Calculations on the etch step *TiF3 + *F → TiF4(g) (the Ti is an adatom, and takes F from the terrace) on Ti(0001) with 7.6 F per nm² on its terrace (1.19 nm² cell) with r²SCAN+rVV10 (remark: r2SCAN+rVV10's magnetism here may be an artefact) yield a Ti-F distance at the transition state (a bond that the reaction forms) of 2.92 Å, a Ti-F distance at the transition state (a bond that the reaction breaks, shortest of 3) of 1.93 Å, a Ti-F distance at the transition state (a bond that the reaction breaks, longest of 3) of 3.85 Å and a lower bound on the transition state's imaginary frequency of 91 cm-1.